DFT results

According to r2SCAN+rVV10, sodium hexahydroxyplatinate(IV) in #147 has a quadrupole coupling size (O) of 8.01 MHz, a highest NQR line (O) of 2.21 MHz, a field gradient Vzz (H) of 3.68 ×10²¹ V/m², a field gradient's asymmetry (H) of 0.09, a quadrupole coupling size (H) of 0.254 MHz and a highest NQR line (H) of 0.196 MHz. According to r2SCAN+rVV10, Sr2InSbSe5 in #36 has a quadrupole coupling size (Sb) of 149 MHz and a highest NQR line (Sb) of 44.8 MHz.